Calculated properties

WC run on Cs2LiMnI6 in P-3m1 finished: density of states within about 0.2 eV of the Fermi energy = 0.234 states/eV per atom, spin polarization near E_F = 99.83 %, max. atomic spin moment m_s = 4.009 Bohr magnetons
r²SCAN run on TiFe2Ga in Fm-3m (remark: doubtful) finished: density of states within about 0.2 eV of the Fermi energy = 1.156 states/eV per atom, Fermi velocity averaged over the Fermi surface = 2.050 10⁵ m/s, spin polarization near E_F = -59.72 %, max. atomic spin moment m_s = 2.499 Bohr magnetons